We ran r2SCAN+rVV10 on the band of the O-H stretch of hydrogen-bonded OH bonded to three Hf (one mode per cell) at the reacting site after the step N-H* + HfCl4 → N-HfCl3* + HCl on aminated monoclinic HfO2(001), with 3.8 bridging NH2 and 3.8 bridging OH per nm² (1.1 nm² cell) (remark: such values missed their lab check in r2SCAN+rVV10; the product may have lower forms; rough for a hydrogen-bonded group) and found that its anharmonicity-corrected wavenumber (Morse model) is 3325 cm^-1.
When the band of the O-H stretch of weakly hydrogen-bonded OH bonded to Si and Sn (one mode per cell) at the reacting site after the step Sn-O-H* + HfCl4 → Sn-O-HfCl3* + HCl (earlier: SnCl4 binds at O-H and loses Cl as HCl, then H2O replaces the grafted group's Cl with OH, releasing HCl (three times)) on α-cristobalite SiO2(101) with a single-silanol density of 4.9 nm⁻² (1.6 nm² supercell) is calculated with r2SCAN+rVV10 (remark: such values missed their lab check in r2SCAN+rVV10; the product may have lower forms; rough for a hydrogen-bonded group), the anharmonicity-corrected wavenumber (Morse model) is 3292 cm^-1.
When the band of the N-H stretch of weakly hydrogen-bonded NH bonded to two Si (one mode per cell) at the reacting site after the step N-H* + HfCl4 → N-HfCl3* + HCl on (0001)-oriented β-Si3N4 with 6.0 NH2 and 6.0 NH surface species per nm² (1.5 nm² supercell) is calculated with r2SCAN+rVV10 (remark: such values missed their lab check in r2SCAN+rVV10; the product may have lower forms; rough for a hydrogen-bonded group), the anharmonicity-corrected wavenumber (Morse model) is 3328 cm^-1.
We ran r2SCAN+rVV10 on the band of the O-H stretch of hydrogen-bonded OH bonded to Si (one mode per cell) at the reacting site after the step O-SiH2(NEt2)* + H2O → O-SiH2(OH)* + HNEt2 (earlier: SiH2(NEt2)2 binds at O-H and loses NEt2 as HNEt2) on amorphous InGaZnO4 with 6.9 OH per nm² (1.2 nm² cell) (remark: such values missed their lab check in r2SCAN+rVV10; one small patch, and a learned potential made the glass; the product may have lower forms; rough for a hydrogen-bonded group) and found that its anharmonicity-corrected wavenumber (Morse model) is 2751 cm^-1.
We ran r2SCAN+rVV10 on the band of the O-H stretch of hydrogen-bonded OH bonded to two Al (the higher in wavenumber of 2 such; 2 modes per cell) at the reacting site after the step O-H* + MoOCl4 → O-MoOCl3* + HCl on (0001)-oriented α-Al2O3 with a hydroxylated surface (15.3 bridging OH sites/nm²) (1.4 nm² supercell) (remark: such values missed their lab check in r2SCAN+rVV10; the product may have lower forms; rough for a hydrogen-bonded group) and found that its anharmonicity-corrected wavenumber (Morse model) is 3512 cm^-1.
When the band of the O-H stretch of weakly hydrogen-bonded OH bonded to Al (one mode per cell) at the reacting site after the step O-H* + HfCl4 → O-HfCl3* + HCl on AlN(10-10) with OH and H coadsorbed one per site on all first-layer Al and N atoms respectively (0.9 nm² supercell) is calculated with r2SCAN+rVV10 (remark: the product may have lower forms; rough for a hydrogen-bonded group), the anharmonicity-corrected wavenumber (Morse model) is 3640 cm^-1.